DFT results

[harmonic transition-state theory on optB88-vdW//rev-vdW-DF2] MoCl₅* → MoCl₄* + Cl* on Mo(110) precovered with 3.6 C₂H₅/nm², surface cell area 1.12 nm² (remark: the same calculation in rev-vdW-DF2 missed its lab check on clean surfaces' barriers; only an estimate, as no saddle converged; may be too fast, as any rise to the separated fragments isn't counted; further bonds break past the saddle): common logarithm of the reaction probability per surface collision from the gas phase at 300 °C, layer blocking not included = 0.0
[transition-state theory on optB88-vdW//r²SCAN+rVV10] amorphous Si₂N₂O with surface coverages of 1.7 nm⁻² for NH₂, 3.4 nm⁻² for OH and 3.4 nm⁻² for NH, reaction N-H* + MoF6 → N-MoF5* + HF, surface cell area 1.18 nm², p = 10 Pa (remark: r2SCAN+rVV10 missed its lab check on sticking probabilities; includes a surface proton's move; its edge-sharing tetrahedra may be unusually reactive; one patch of a glass that a learned potential made; the slab has a lower form; with estimated vibrations): common logarithm of the forward reaction rate coefficient (per second, from the adsorbed state) at 250 °C = 2.8
[ωB97M-V/SMD//B3LYP-D4] Ge-Ge bond cleavage in GeH(GeH₃)(OH)-GeH₃ (a cluster model of germanium) by HF₂⁻ in aqueous solution, direct reaction in 1 M etchant without forming an adduct, 3 extra explicit solvent waters (remark: this method missed its lab check; ωB97M-V's barriers for Ge and SiGe are far above those from measured etch rates): gas-phase electronic energy component of the Gibbs free energy of activation at 25 °C = 1.4 kJ/mol, contribution of implicit solvation to the free energy of activation at 25 °C = 74.9 kJ/mol, ΔZPE term of the free-energy barrier ΔG‡ at 25 °C = -4.9 kJ/mol, ΔH‡_thermal (25 °C, excl. ZPE) = -0.1 kJ/mol, entropy term (-TΔS) of the free energy barrier at 25 °C = 53.4 kJ/mol
[LAK on r²SCAN geometries] amorphous Ga-Zn-O with Ga:Zn = 1:5, O atom (bonded to 4 Zn at 1.91 to 2.04 Å), quenched structure 2, no defects (remark: such values missed their lab check; a learned potential made the glass): electric quadrupole coupling constant C_Q of the O-17 nucleus = 1.97 MHz
[HSE06 on r²SCAN geometries] low-density amorphous InGaZnO₄ (5.24 g/cm³), O atom (bonded to 1 In, 1 Ga and 1 Zn; 3.07 Å from the defect) at an O vacancy holding two H (charge 0; as two H on metals; the missing O was bonded to 2 In and 2 Zn; nearest metals In at 1.9 Å, In at 2.2 Å, Zn at 2.3 Å, Zn at 2.3 Å and Ga at 3.4 Å) (remark: such values missed their lab check; a learned potential made the glass): electric quadrupole coupling constant C_Q of the O-17 nucleus = -4.84 MHz
[one-shot HSE06 on r²SCAN+rVV10 orbitals and geometries] a free-standing (001) film of 6 cation layers cut from polar orthorhombic (Pca21) ZrO2, polar axis c, with 1 × (OH⁻ added on the positive face and H⁺ added on the negative face) per 27 Å² cell (remark: not checked against measurements; sensitive to the arrangement of H; the k-mesh can miss a band edge): depth of the bulk conduction band minimum below the vacuum level of the positive polar face = 1.92 eV, electron affinity (EA) based on the bulk conduction band edge, on the face with negative polarisation charge = 1.94 eV
[transition-state theory on rev-vdW-DF2//r²SCAN+rVV10] clean Cu(111), reaction HfCp(NMe2)3 → Hf(C5H5)(NMe2)2* + NMe2* (HfCp(NMe2)3 = (cyclopentadienyl)tris(dimethylamido)hafnium) at a full inhibitor layer of HCOOH (bound by HCOOH → CHO2* + ½ H2; 6.7 per nm²), surface cell area 1.48 nm², p = 10 Pa (remark: not checked against measurements; a lower path may exist; a surface atom is drawn up, over an unknown barrier; from a constrained structure, not a true saddle; the inhibitors move aside, over an unknown barrier; with estimated vibrations): common logarithm of the forward reaction rate coefficient (per second, from the adsorbed state) at 250 °C = -9.9
[a collision-limit estimate on PBE0-D3(BJ)] gas-phase reaction Ru(mmp)3 → Ru(mmp)2 + mmp, mmp: 1-methoxy-2-methyl-2-propoxo (remark: not checked against measurements): log10 of an upper bound on the high-pressure rate constant in s⁻¹ at 200 °C = -7.6, log10 of an upper bound on the high-pressure rate constant in s⁻¹ at 300 °C = -2.5, log10 of an upper bound on the high-pressure rate constant in s⁻¹ at 400 °C = 1.1
[RPBE//rev-vdW-DF2] reaction H₂* + Br* → HBr* + H* on N/Ti-terminated TiN(100) (remark: freeing the products takes more than this barrier; a reactant or product has no intact minimum): ΔE‡ from the separately adsorbed reactants = 1.88 eV
[ωB97M-V//ωB97X-D3(BJ)] gas-phase ion-pair formation e⁻ + CoCl2(OMe2) → CoCl(OMe2)⁺ + Cl⁻ + e⁻ (remark: not checked against measurements): thermodynamic energy threshold E_thr at 0 K = 7.40 eV
[DD-PBE0 on HSE06 geometries] β-trisilicon tetranitride, Au interstitial (Auᵢ), charge 0, spin 1/2, about C3h symmetry, nucleus: Si with 4 N at 1.73 to 1.74 Å, 3.96 Å from the atom with the most spin, mean of 6 alike: spin density integrated over the atom's Voronoi cell = 0.002 electrons
[HSE06 on r²SCAN geometries] elemental silicon (Si) (space group Fd3̄m), Ta interstitial at the interstitial-type Frank partial dislocation, Burgers vector 1/3⟨111⟩, line along ⟨110⟩, fault plane (111), core structure: 5/7 ring, with every atom fourfold, one defect per 15.4 Å of line (remark: not checked against measurements): most stable charge state at the dislocation core with the Fermi level at mid-gap = 0.00 e, thermodynamically stable defect charge state in bulk, midgap Fermi level = 0.00 e, charge transition level ε(+1/0) at the dislocation core, relative to the bulk VBM = 0.46 eV, charge transition level ε(+2/+1) in the bulk, relative to the VBM = 0.38 eV, charge transition level ε(+1/0) in the bulk, relative to the VBM = 0.55 eV, charge transition level ε(0/-1) in the bulk, relative to the VBM = 0.98 eV